{"compound": "brookite (TiO2)", "observed": "TiO2 (anatase, I41/amd): hole mass 0.8 m_e (298 K)", "method": "r²SCAN", "hole effective mass (harmonic mean over directions) [m_0]": 1.502}
{"compound": "Si4 Ta3 Ti2", "space_group": "P2_1/c", "method": "r²SCAN", "DOS near E_F (about ±0.4 eV) [states/eV per atom]": 0.402}